Simulation summary

Formula; Space group; System; Theory; Remark; Result
BaMnS2O8; #150; neutral manganese self-interstitial, calculated in a cell of 36 atoms; PBEsol+U; -; "net spin magnetization integrated over the cell 18.07 Bohr magnetons; max. atomic spin moment m_s 4.402 Bohr magnetons"
magnetite (Fe3O4); -; carbon substitutional on oxygen, 1 out of 16; HSE12; -; "net spin magnetization integrated over the cell 52 Bohr magnetons; max. atomic spin moment m_s 4.240 Bohr magnetons"
V4MnIr5; #123; tantalum substitutional on vanadium (site 2 of 2), 12.5% Ta-doped; GAM; doubtful; "net spin magnetization integrated over the cell 8.914 Bohr magnetons; max. atomic spin moment m_s 3.869 Bohr magnetons"
RbLiCrO4; #159; chlorine substitutional on oxygen (5-fold site), 1 out of 24; WC; -; "net spin magnetization integrated over the cell 1 Bohr magnetons; max. atomic spin moment m_s 0.798 Bohr magnetons"
BiSbSeTe2; -; tin substitutional on antimony in a sheet, 1 out of 7; DFT-PBEsol; -; "net spin magnetization integrated over the cell 0.966 Bohr magnetons; max. atomic spin moment m_s 0.143 Bohr magnetons"
MgSb2P2O10; P1; C substituting for P (site 1 of 2), 1 in 6; DFT (LDA); -; "net spin magnetization integrated over the cell 1 Bohr magnetons; max. atomic spin moment m_s 0.406 Bohr magnetons"
Cs2AuAs; Cmcm; neutral Au vacancy, 32-atom cell; DFT-HSE06; doubtful; net spin magnetization integrated over the cell 1 Bohr magnetons
SrLa2S2F4; #139; bismuth substitutional on sulfur, 1 out of 8; r2SCAN+D3(BJ); -; "net spin magnetization integrated over the cell 1 Bohr magnetons; max. atomic spin moment m_s 0.427 Bohr magnetons"
LaCo2SiP; #107; neutral interstitial oxygen, calculated in a cell of 25 atoms; HSE03; -; "net spin magnetization integrated over the cell 9.947 Bohr magnetons; max. atomic spin moment m_s 1.424 Bohr magnetons"
orthorhombic LaGaO3; -; cobalt substitutional on gallium, 1 out of 8; r2SCAN+rVV10; doubtful: the run may have ended in a false, metastable or unconverged electronic or spin state; "net spin magnetization integrated over the cell 4 Bohr magnetons; max. atomic spin moment m_s 3.025 Bohr magnetons"
pseudolyonsite (Cu3V2O8); -; silicon substitutional on vanadium, 1 out of 4; DFT-r2SCAN; not the ground state; "net spin magnetization integrated over the cell 5 Bohr magnetons; max. atomic spin moment m_s 0.663 Bohr magnetons"
Cs2ThCl6; #164; neutral chlorine self-interstitial, calculated in a cell of 27 atoms; r2SCAN+rVV10; -; "net spin magnetization integrated over the cell 1 Bohr magnetons; max. atomic spin moment m_s 0.350 Bohr magnetons"